Al₃V (space group No. 139) (D0_22 structure, 0.2 at.% excess Al) was studied in PBEsol + dilute-defect thermodynamics (remark: the same calculation in r2SCAN missed its lab check on diffusion in compounds; uses lower magnetic states in which it wasn't relaxed), where its effective activation energy at 300 °C of diffusion by the Al antisite-vacancy pair, formation plus migration (in the basal plane) equals 3.76 eV. Pd₂Al₃ (space group No. 164) (0.2 at.% Pd-rich) was studied in r2SCAN + dilute-defect thermodynamics (remark: this method missed its lab check on diffusion in compounds; a lower path may exist), where its effective activation energy at 300 °C of diffusion by the Al antisite-vacancy pair, formation plus migration (in the basal plane) equals 5.03 eV, its effective activation energy at 300 °C of diffusion by the Pd antisite-vacancy pair, formation plus migration (in the basal plane) equals 4.00 eV and its effective activation energy at 300 °C of diffusion by the divacancy, formation plus migration (in the basal plane) equals 4.30 eV. Ni₂Al₃ (space group No. 164) (0.2 at.% Ni-rich) was studied in r2SCAN + dilute-defect thermodynamics (remark: this method missed its lab check on diffusion in compounds; a lower path may exist), where its effective activation energy at 300 °C of diffusion by the Al antisite-vacancy pair, formation plus migration (in the basal plane) equals 5.10 eV, its effective activation energy at 300 °C of diffusion by the Ni antisite-vacancy pair, formation plus migration (in the basal plane) equals 5.38 eV and its effective activation energy at 300 °C of diffusion by the divacancy, formation plus migration (in the basal plane) equals 4.93 eV. Ni5Al3 (space group Cmmm) (0.2 at.% excess Ni, with the a axis shorter than b) was studied in r2SCAN + dilute-defect thermodynamics (remark: this method missed its lab check on diffusion in compounds; a lower path may exist), where its effective activation energy at 300 °C of diffusion by the Al antisite-vacancy pair, formation plus migration (along b) equals 4.39 eV, its effective activation energy at 300 °C of diffusion by the divacancy, formation plus migration (along b) equals 3.78 eV and its effective activation energy at 300 °C of diffusion by the Al interstitial, formation plus migration (along b) equals 5.86 eV. Al₂Ti (space group No. 65) (0.2 at.% Al excess, a < b) was studied in r2SCAN + dilute-defect thermodynamics (remark: this method missed its lab check on diffusion in compounds; may not be converged with the cell's size; uses lower magnetic states in which it wasn't relaxed), where its effective activation energy at 300 °C of diffusion by the Al antisite-vacancy pair, formation plus migration (along b) equals 3.03 eV. Within PBEsol + dilute-defect thermodynamics, CuAl (space group C2/m) (0.2 at.% excess Cu, cell with β = 125°) (remark: the same calculation in r2SCAN missed its lab check on diffusion in compounds; a lower path may exist) is found to have an effective activation energy at 300 °C of diffusion by the Al antisite-vacancy pair, formation plus migration (along b) of 2.75 eV and an effective activation energy at 300 °C of diffusion by the Cu antisite-vacancy pair, formation plus migration (along b) of 1.92 eV. HfAl (space group Cmcm) (0.2 at.% excess Al) was studied in r2SCAN + dilute-defect thermodynamics (remark: this method missed its lab check on diffusion in compounds; a lower path may exist), where its effective activation energy at 300 °C of diffusion by the Al antisite-vacancy pair, formation plus migration (along a) equals 3.92 eV and its effective activation energy at 300 °C of diffusion by the divacancy, formation plus migration (along a) equals 5.54 eV. Pt₂Al₃ (space group No. 164) (0.2 at.% Al-rich) was studied in PBEsol + dilute-defect thermodynamics (remark: the same calculation in r2SCAN missed its lab check on diffusion in compounds; a lower path may exist), where its effective activation energy at 300 °C of diffusion by the Al antisite-vacancy pair, formation plus migration (in the basal plane) equals 2.61 eV and its effective activation energy at 300 °C of diffusion by the divacancy, formation plus migration (in the basal plane) equals 4.08 eV. Within PBEsol + dilute-defect thermodynamics, Al₃Zr (space group No. 139) (Al-rich by 0.2 at.%, D0_23 phase) (remark: the same calculation in r2SCAN missed its lab check on diffusion in compounds; a lower path may exist) is found to have an effective activation energy at 300 °C of diffusion by the Al antisite-vacancy pair, formation plus migration (along c) of 4.91 eV, an effective activation energy at 300 °C of diffusion by the divacancy, formation plus migration (along c) of 4.94 eV, an effective activation energy at 300 °C of diffusion by the Al interstitial, formation plus migration (along c) of 3.25 eV and an effective activation energy at 300 °C of diffusion by the Zr interstitial, formation plus migration (along c) of 9.29 eV.